Computed values

Si dangling bond back-bonded to three Si atoms near the HfSiO4/Si(001) interface, 0.5 Å into the Si from interface 2, the lower (001) face of Si against HfSiO4, total charge 0, reaction: Si• + H2 → Si-H + H; HISS (remark: one path at one site in one model; an end point may not be fully relaxed; the same calculation in HSE06 missed its lab check); reaction energy from separated reactants to separated products: 1.01 eV